r2SCAN+rVV10//rev-vdW-DF2 run on reaction cyclo[C(CCH)CHCHCHCHCH]* → cyclo[C(CCH)CCHCHCHCH]* + H* on Mo(110) precovered with 10.7 O per nm², in-plane cell area 1.12 nm² (remark: the same calculation in rev-vdW-DF2 missed its lab check on clean surfaces' barriers; the layer rearranges into a higher form than its reference, and a lower one may exist; the layer rearranges into a lower form than its reference; the layer has a lower arrangement that the search missed) finished: activation barrier for the back reaction starting from separately adsorbed products = 1.14 eV
optB88-vdW//rev-vdW-DF2 run on elementary step RuOF* → RuO* + F* on Zn-covered Ru(0001) with 13.8 preadsorbed Zn atoms per nm², in-plane cell area 1.02 nm² (remark: the same calculation in rev-vdW-DF2 missed its lab check on clean surfaces' barriers; the surface itself rearranges) finished: activation barrier for the back reaction starting from separately adsorbed products = 0.73 eV